## SnSSe, isolated sheet, uniaxially strained by -2.4% along a shortest lattice vector
GLLB-SC results
average electron effective mass: 0.35 mₑ